First-principles data

| Compound | System | Functional | Remark | Zn 1s binding energy shift without final-state effects, relative to the Zn average in the defect-free film [eV] | Initial-state ΔBE(Zn 1s) vs. the same atom without the defect [eV] |
|---|---|---|---|---|---|
| non-crystalline Ga-Zn oxide of metal composition Ga:Zn = 1:5 | Zn atom (bonded to 5 O; 3.52 Å from the defect) at interstitial H (charge +1; as a hydroxyl; nearest metals Zn at 2.4 Å, Zn at 2.5 Å, Zn at 2.6 Å, Zn at 2.8 Å and Zn at 2.8 Å) | r2SCAN | not checked against measurements; a learned potential made the glass; without the cell's charged background, about 0.2 eV higher per unit of positive charge; with the core hole its sign may differ | 0.03 | -0.04 |
| non-crystalline In-Zn oxide of metal composition In:Zn = 1:2 | Zn atom (neighbours O at 2.03, 2.06, 2.11 and 2.28 Å; H at 1.65 Å; nearest metal Zn at 2.80 Å; 1.65 Å from the defect) at an O vacancy holding one H (charge -1; as H on metal; the missing O was bonded to 4 Zn; nearest metals Zn at 1.7 Å, Zn at 1.8 Å, Zn at 2.3 Å, Zn at 3.2 Å and Zn at 3.4 Å) | r2SCAN | not checked against measurements; a learned potential made the glass; it may ionize in a larger cell; metals trap two of the electrons, and in HSE06 such forms are almost never as stable as charge +1; includes a lasting rearrangement of the glass; without the cell's charged background, about 0.2 eV higher per unit of positive charge; with the core hole its sign may differ | 0.47 | 0.54 |
| amorphous mixed oxide of indium, gallium and zinc in the atomic proportions 2:1:3 | Zn atom (bonded to 4 O; 2.02 Å from the defect) at an O vacancy (charge +2; the missing O was bonded to 1 Ga and 2 Zn; nearest metals Zn at 2.0 Å, Ga at 2.4 Å, Zn at 2.7 Å, Zn at 2.8 Å and Ga at 3.3 Å) | r2SCAN | not checked against measurements; a learned potential made the glass; includes a lasting rearrangement of the glass; without the cell's charged background, about 0.2 eV higher per unit of positive charge; with the core hole its sign may differ | 0.32 | 0.51 |
| non-crystalline Ga-Zn oxide of metal composition Ga:Zn = 1:1 | Zn atom (bonded to 4 O; 3.47 Å from the defect) (the lower in shift of 2 such) at an O vacancy holding one H (charge -1; as H on metal; the missing O was bonded to 2 Ga and 1 Zn; nearest metals Ga at 1.2 Å, Ga at 1.8 Å, Zn at 2.1 Å, Ga at 3.4 Å and Ga at 3.7 Å) | r2SCAN | not checked against measurements; a learned potential made the glass; metals trap two of the electrons; without the cell's charged background, about 0.2 eV higher per unit of positive charge; with the core hole its sign may differ | -0.23 | -0.27 |
| non-crystalline In-Zn oxide of metal composition In:Zn = 1:5 | Zn atom (bonded to 4 O; 3.52 Å from the defect) at interstitial H (charge +1; as a hydroxyl; nearest metals Zn at 2.4 Å, Zn at 2.5 Å, Zn at 2.5 Å, Zn at 2.6 Å and In at 2.7 Å) | r2SCAN | not checked against measurements; a learned potential made the glass; without the cell's charged background, about 0.2 eV higher per unit of positive charge; with the core hole its sign may differ | 0.04 | -0.07 |
| non-crystalline In-Zn oxide of metal composition In:Zn = 2:1 | Zn atom (bonded to 5 O; to 4 O without the defect; 3.90 Å from the defect) at an O vacancy (charge +2; the missing O was bonded to 4 In; nearest metals In at 2.4 Å, In at 2.4 Å, In at 2.7 Å, In at 2.9 Å and Zn at 3.6 Å) | r2SCAN | not checked against measurements; a learned potential made the glass; without the cell's charged background, about 0.2 eV higher per unit of positive charge; with the core hole its sign may differ | 0.18 | 0.01 |
| non-crystalline In-Zn oxide of metal composition In:Zn = 1:3 | Zn atom (bonded to 3 O; to 4 O without the defect; 2.85 Å from the defect) at an O vacancy holding one H (charge +1; as H on metal; the missing O was bonded to 1 In and 3 Zn; nearest metals Zn at 2.0 Å, Zn at 2.1 Å, In at 2.4 Å, Zn at 2.8 Å and Zn at 3.4 Å) | r2SCAN | not checked against measurements; a learned potential made the glass; without the cell's charged background, about 0.2 eV higher per unit of positive charge; with the core hole its sign may differ | 0.45 | 0.38 |
| amorphous mixed oxide of indium, gallium and zinc in the atomic proportions 10:1:1 | Zn atom (bonded to 5 O; 2.71 Å from the defect) at interstitial H (charge +1; as a hydroxyl; nearest metals In at 2.6 Å, In at 2.6 Å, Zn at 2.7 Å, In at 2.8 Å and In at 3.3 Å) | r2SCAN | not checked against measurements; a learned potential made the glass; without the cell's charged background, about 0.2 eV higher per unit of positive charge; with the core hole its sign may differ | -0.18 | 0.18 |
| non-crystalline Ga-Zn oxide of metal composition Ga:Zn = 1:2 | Zn atom (with a share of the trapped electrons; neighbours O at 1.94, 2.04 and 2.19 Å; nearest metal Ga at 2.47 Å; 3.65 Å from the defect) at interstitial H (charge -1; as a hydroxyl; nearest metals Zn at 2.5 Å, Ga at 2.5 Å, Zn at 2.6 Å, Zn at 2.7 Å and Zn at 3.0 Å) | r2SCAN | not checked against measurements; a learned potential made the glass; metals trap two of the electrons, and in HSE06 such forms are almost never as stable as charge +1; includes a lasting rearrangement of the glass; without the cell's charged background, about 0.2 eV higher per unit of positive charge; with the core hole its sign may differ | 0.40 | 0.11 |
| non-crystalline In-Zn oxide of metal composition In:Zn = 1:1 | Zn atom (neighbours O at 1.96, 1.99, 1.99 and 2.08 Å; nearest metal Zn at 2.94 Å; 2.26 Å from the defect) at an O vacancy (charge +2; the missing O was bonded to 2 In and 2 Zn; nearest metals In at 2.2 Å, Zn at 2.3 Å, Zn at 2.5 Å, In at 2.7 Å and Zn at 2.9 Å) | r2SCAN | not checked against measurements; a learned potential made the glass; includes a lasting rearrangement of the glass; without the cell's charged background, about 0.2 eV higher per unit of positive charge; with the core hole its sign may differ | 0.41 | 0.32 |
| amorphous mixed oxide of indium, gallium and zinc in the atomic proportions 2:3:1 | Zn atom (bonded to 5 O; 3.74 Å from the defect) at interstitial H (charge -1; as H on metal; nearest metals Ga at 1.5 Å, Ga at 2.5 Å, Ga at 2.7 Å, In at 2.9 Å and In at 3.2 Å) | r2SCAN | not checked against measurements; a learned potential made the glass; usually not the lowest form at this charge; without the cell's charged background, about 0.2 eV higher per unit of positive charge; with the core hole its sign may differ | -0.54 | -0.01 |
| amorphous In-Ga-Zn oxide (In:Ga:Zn = 1:3:6) | Zn atom (bonded to 4 O; 3.79 Å from the defect) at an O vacancy (charge +2; the missing O was bonded to 1 In and 3 Zn; nearest metals Zn at 2.2 Å, Zn at 2.2 Å, Zn at 2.3 Å, In at 2.4 Å and Zn at 3.0 Å) | r2SCAN | not checked against measurements; a learned potential made the glass; includes a lasting rearrangement of the glass; without the cell's charged background, about 0.2 eV higher per unit of positive charge; with the core hole its sign may differ | 0.22 | -0.13 |
| amorphous mixed oxide of indium, gallium and zinc in the atomic proportions 5:1:6 | Zn atom (bonded to 4 O; 3.75 Å from the defect) at an O vacancy with one H 2.1 Å away (charge -1; as H on metal; the missing O was bonded to 2 In and 2 Zn; the metals nearest to the vacant site are In at 1.4 Å, Zn at 2.2 Å, Zn at 2.6 Å, Zn at 2.7 Å and In at 2.7 Å) | r2SCAN | not checked against measurements; a learned potential made the glass; the structure isn't a minimum in HSE06; it may ionize in a larger cell; metals trap two of the electrons, and in HSE06 such forms are almost never as stable as charge +1; without the cell's charged background, about 0.2 eV higher per unit of positive charge; with the core hole its sign may differ | 0.29 | 0.09 |
| non-crystalline Ga-Zn oxide of metal composition Ga:Zn = 2:1 | Zn atom (bonded to 4 O; 2.41 Å from the defect) at an O vacancy holding two H (charge 0; as two H on metals; the missing O was bonded to 2 Ga and 2 Zn; nearest metals Zn at 1.7 Å, Ga at 2.0 Å, Ga at 2.2 Å, Zn at 2.4 Å and Zn at 3.5 Å) | r2SCAN | not checked against measurements; a learned potential made the glass; with the core hole its sign may differ | 0.48 | 0.21 |
| amorphous In-Ga-Zn oxide (In:Ga:Zn = 3:1:2) | Zn atom (bonded to 5 O; 3.79 Å from the defect) at an O vacancy holding one H (charge +1; as H on metal; the missing O was bonded to 3 In and 1 Ga; nearest metals Ga at 1.9 Å, In at 2.2 Å, In at 2.3 Å, In at 2.7 Å and Zn at 3.0 Å) | r2SCAN | not checked against measurements; a learned potential made the glass; without the cell's charged background, about 0.2 eV higher per unit of positive charge; with the core hole its sign may differ | -0.12 | 0.02 |
| a-InGaZnO4 at a low density of 4.75 g/cm³ | Zn atom (bonded to 3 O; 3.61 Å from the defect) at an O vacancy with one H 4.3 Å away (charge +1; as H on metal; the missing O was bonded to 2 In and 1 Ga; the metals nearest to the vacant site are Ga at 1.9 Å, In at 2.4 Å, In at 2.9 Å, Zn at 3.3 Å and Zn at 4.0 Å) | r2SCAN | not checked against measurements; a learned potential made the glass; without the cell's charged background, about 0.2 eV higher per unit of positive charge; with the core hole its sign may differ | 0.56 | -0.01 |
| amorphous Ga-Zn oxide (Ga:Zn = 5:1) | Zn atom (bonded to 4 O; 3.72 Å from the defect) at an O vacancy holding two H (charge +2; as one H on metal and a hydroxyl; the missing O was bonded to 3 Ga; nearest metals Ga at 1.8 Å, Ga at 2.0 Å, Ga at 2.2 Å, Ga at 3.1 Å and Zn at 3.6 Å) | r2SCAN | not checked against measurements; a learned potential made the glass; without the cell's charged background, about 0.2 eV higher per unit of positive charge; with the core hole its sign may differ | 0.04 | 0.35 |
| amorphous mixed oxide of indium, gallium and zinc in the atomic proportions 2:1:2 | Zn atom (bonded to 4 O; 3.71 Å from the defect) at an O vacancy holding one H (charge +1; as H on metal; the missing O was bonded to 3 In and 1 Zn; nearest metals In at 1.8 Å, Zn at 2.0 Å, In at 2.2 Å, Ga at 3.5 Å and Zn at 3.7 Å) | r2SCAN | not checked against measurements; a learned potential made the glass; includes a lasting rearrangement of the glass; without the cell's charged background, about 0.2 eV higher per unit of positive charge; with the core hole its sign may differ | 0.07 | 0.02 |
| amorphous mixed oxide of indium, gallium and zinc in the atomic proportions 3:2:1 | Zn atom (bonded to 4 O; 3.56 Å from the defect) at an O vacancy holding one H (charge -1; as H on metal; the missing O was bonded to 2 In and 1 Ga; nearest metals Ga at 1.7 Å, In at 1.8 Å, In at 2.2 Å, Ga at 3.1 Å and Ga at 3.4 Å) | r2SCAN | not checked against measurements; a learned potential made the glass; it may ionize in a larger cell; metals trap two of the electrons, and in HSE06 such forms are almost never as stable as charge +1; without the cell's charged background, about 0.2 eV higher per unit of positive charge; with the core hole its sign may differ | 0.02 | -0.13 |
| amorphous In-Ga-Zn oxide (In:Ga:Zn = 4:1:1) | Zn atom (bonded to 4 O; 3.93 Å from the defect) at interstitial H (charge +1; as a hydroxyl; nearest metals In at 2.5 Å, In at 2.5 Å, In at 2.8 Å, In at 3.0 Å and In at 3.3 Å) | r2SCAN | not checked against measurements; a learned potential made the glass; without the cell's charged background, about 0.2 eV higher per unit of positive charge; with the core hole its sign may differ | -0.20 | 0.01 |
| amorphous In-Ga-Zn oxide (In:Ga:Zn = 1:1:2) | Zn atom (bonded to 4 O; 3.43 Å from the defect) at an O vacancy with one H 2.1 Å away (charge -1; as H on metal; the missing O was bonded to 2 Ga and 1 Zn; the metals nearest to the vacant site are Ga at 1.4 Å, Ga at 1.4 Å, Zn at 2.1 Å, In at 3.1 Å and Zn at 3.1 Å) | r2SCAN | not checked against measurements; a learned potential made the glass; metals trap two of the electrons, and in HSE06 such forms are almost never as stable as charge +1; without the cell's charged background, about 0.2 eV higher per unit of positive charge; with the core hole its sign may differ | -0.18 | -0.17 |